Computed values

At the rev-vdW-DF2 level, the reaction Ru(PhEt)* + O* → Ru(cyclo[C(CH2CH2)CHCHCHCHCH])* + OH* on Ru(10-15) (PhEt: ethylbenzene) (remark: this method puts whole depositions too far uphill) shows a surface reaction energy ΔE, each adsorbate in its own cell of 0.05 eV. According to r2SCAN+rVV10, the reaction Ru(EtCp)2 → Ru(EtCp)* + EtCp* (Ru(EtCp)2 = bis(ethylcyclopentadienyl)ruthenium) at a full inhibitor layer of bis(dimethylamino)dimethylsilane (bound by SiMe2(NMe2)2 → SiC6H17N2* + ½ H2; 2.0 per nm²) on pristine Mo(110) (1.54 nm² supercell) (remark: not checked against measurements; the inhibitors move aside, over an unknown barrier) has a reaction energy before product desorption, relative to the separated reactants of -0.30 eV.